DFT results

Crystal, Symmetry, System, Functional, Remark, Result
In2MoO4(TeO3)2, P21/c, interstitial H, r2SCAN+rVV10 with HSE06 band edges, -, FWHM at 300 K of the luminescence from hole capture by a centre of charge 0 0.67 eV
monoclinic Dy2O3, C2/m, "O vacancy, site 4i at 0.03 0 0.66, in the growth that favours it most", r2SCAN with HSE06 band edges, -, formation energy at the VBM for charge state +2 -7.35 eV; formation energy at the VBM for charge state +1 -3.67 eV; formation energy at the VBM for charge state 0 0.66 eV; formation energy at the VBM for charge state -1 5.77 eV; formation energy at the VBM for charge state -2 11.14 eV
InSbSe2, "R-3m, #166", "neutral vacant indium site (Vac_In), In-rich", r2SCAN+rVV10, -, unrelaxed formation energy E_f 0.37 eV
CdGaON, "Pca2_1, #29", "vacant nitrogen site (Vac_N), in equilibrium with the phases into which the crystal would decompose", r2SCAN with HSE06 band edges, further charges may be stable, formation energy at the VBM for charge state +3 -0.90 eV; formation energy at the VBM for charge state +2 -0.17 eV; formation energy at the VBM for charge state +1 0.42 eV
monoclinic HfO2, "P2_1/c, #14", calcium–lutetium defect pair (Ca_Hf–Lu_Hf), PBE0, the host may rearrange around Ca_Hf–Lu_Hf(0); the host may rearrange around Ca_Hf–Lu_Hf(-1), transition level ε(0/1-) measured from the VBM 1.22 eV
SrAu2, Imma, "(011) surface, ending in Au over SrAu", r²SCAN, -, vertical relaxation of surface gold (negative towards the centre of the slab) -0.27 Å
CdSe, "P6_3mc, #186", "(10-10) surface plane, terminated by CdSe over Cd2Se2", r2SCAN+rVV10, -, occupied surface-state level above the bulk VBM 0.32 eV; isotropic surface stress f (tensile positive) 0.0 N/m
CrAl2, "Pnma, #62", "(001) surface plane, terminated by Cr over Al", r²SCAN, -, vacuum work function 4.11 eV
Ge(SO3)2, P21/c, Sb on Ge's site, r2SCAN with HSE06 band edges, -, zero-phonon line for hole capture in charge state -1 2.87 eV; reorganisation energy λ for hole capture by a centre of charge -1 1.47 eV; mean energy of the phonons coupled to hole capture by a centre of charge -1 58 meV; lower bound on the HR factor for hole capture at charge -1 25.4; classical hole capture barrier from the configuration coordinate diagram (initial charge -1) 0.33 eV; vertical emission energy for radiative hole capture by the -1 state 1.40 eV
ScRhTe, F-43m, "(111) surface, ending in Sc over Rh, from the bulk band edges", r²SCAN, -, conduction band minimum below the vacuum level 2.43 eV
CaGa2Se4, "Fddd, #70", "vacant gallium site (Vac_Ga), site 32h at 0.08 0.3 0.25, in the growth that favours it most", r2SCAN with HSE06 band edges, further charges may be stable, formation energy at the VBM for charge state +2 0.58 eV; formation energy at the VBM for charge state +1 1.00 eV; formation energy at the VBM for charge state -1 3.32 eV; formation energy at the VBM for charge state -2 4.59 eV; formation energy at the VBM for charge state -3 6.43 eV
CaGaN, P4/nmm, "(001) surface, ending in Ca over N", r²SCAN, -, vacuum work function 1.94 eV
CuScS2, "P3m1, #156", magnesium replacing copper (Mg_Cu), r2SCAN with HSE06 band edges, -, transition level ε(1+/0) measured from the VBM 1.86 eV; transition level ε(1+/0) measured down from the CBM 0.03 eV
α-PbO2-type TiO2, -, hydrogen at an interstitial site (H_i), r2SCAN with HSE06 band edges, further charges may be stable, transition level ε(1+/0) measured from the VBM 3.76 eV; transition level ε(1+/0) measured down from the CBM 0.43 eV
perovskite KMgF3, -, "scandium replacing magnesium (Sc_Mg), in the growth that favours it most", r2SCAN with HSE06 band edges, -, formation energy at the VBM for charge state +1 -6.66 eV; formation energy at the VBM for charge state 0 1.37 eV; formation energy at the VBM for charge state -1 11.69 eV
BaZnAsF, P4/nmm, self-trapped electron, r²SCAN, no self-trapped carrier was found, energy gain upon self-trapping 0.00 eV
monoclinic BaSi2O5, -, "(001) surface plane, terminated by a half layer of Ba over O, from the bulk band edges", r²SCAN, -, conduction band minimum below the vacuum level -0.26 eV
Ho2Si4CN6, P21/c, "C on Si's site, site 4e at 0.5 0.52 0.25, in the growth that favours it most", r2SCAN with HSE06 band edges, -, formation energy at the VBM for charge state +2 1.88 eV; formation energy at the VBM for charge state +1 2.96 eV; formation energy at the VBM for charge state 0 3.71 eV; formation energy at the VBM for charge state -1 7.76 eV; formation energy at the VBM for charge state -2 11.33 eV
Sr(H2PO2)2, "C2/c, #15", -, HSE06, -, calculated electronic band gap of a single layer 6.42 eV
C14H28Cu2O20, P-1, "(011) surface, ending in H (out of H3O2) over half a plane of O, 2 H (out of H4O), H, H2O (out of H4O), half a plane of O, CuO, O, H, H2O2 (out of H3O2) and H", r2SCAN+rVV10, -, surface energy per unit area 0.24 J/m^2
CaPtAl, "Pnma, #62", "(101) surface plane, terminated by Ca over Pt", r²SCAN, -, vertical relaxation of surface calcium (negative towards the centre of the slab) 0.12 Å
Ga3AlN4, "Pm, #6", magnesium replacing aluminum (Mg_Al), r2SCAN with HSE06 band edges, further charges may be stable, number of unpaired spins in charge state 0 1; number of unpaired spins in charge state -1 0.00
AgC6F5, "Cmcm, #63", "chlorine replacing fluorine (Cl_F), site 8g at 0.24 0.4 0.25, in the growth that favours it most", r2SCAN+rVV10 with HSE06 band edges, further charges may be stable, formation energy at the VBM for charge state 0 0.44 eV; formation energy at the VBM for charge state -2 8.27 eV
La3InO6, "Cmc2_1, #36", tin replacing indium (Sn_In), r2SCAN with HSE06 band edges, -, number of unpaired spins in charge state +1 0.00; number of unpaired spins in charge state 0 1; number of unpaired spins in charge state -1 0.00